Within LAK on r²SCAN geometries, Ce-doped In<sub>2</sub>O<sub>3</sub> (Ia-3, 9.5×10²⁰ cm⁻³, 3.12% of In sites substituted) (periodic array of neutral dopants, site beside 6 O, at the undoped r2SCAN lattice, site symmetry 2, no spin-orbit coupling) (remark: not checked against measurements; another form is close in energy, and other methods may prefer it; one dopant per cell can't show mixed charge states; dopant states pin the Fermi level, so the carrier count is an estimate) is found to have a number of free electrons per dopant of 0.35.

InGaZnO4 (R3m) with Ge on 4% of the In sites (4.9×10²⁰ cm⁻³) (crystal with Ga and Zn in separate layers, periodic array of neutral dopants, at the undoped r2SCAN lattice, no spin-orbit coupling) was studied in r²SCAN (remark: not checked against measurements), where its number of free electrons per dopant equals 1.

Cl-doped GaN (P63mc, 1.39% of N sites substituted, 6.1×10²⁰ cm⁻³) (periodic array of neutral dopants, at the undoped r2SCAN lattice, no spin-orbit coupling) was studied in LAK on r²SCAN geometries (remark: not checked against measurements), where its number of free electrons per dopant equals 2.

Within r²SCAN, InGaZnO4 (R3m) with La on 11.1% of the Zn sites (1.4×10²¹ cm⁻³) (crystal with Ga and Zn in separate layers, periodic array of neutral dopants, at the undoped r2SCAN lattice, no spin-orbit coupling) (remark: not checked against measurements) is found to have a number of free electrons per dopant of 1.

GaAlAs<sub>2</sub> (P-4m2) doped with silicon to 6.8×10²⁰ cm⁻³ (6.25% of the aluminum sites) (ordered alloy, periodic array of neutral dopants, at the undoped r2SCAN lattice, no spin-orbit coupling) was studied in r²SCAN (remark: not checked against measurements), where its number of free electrons per dopant equals 1.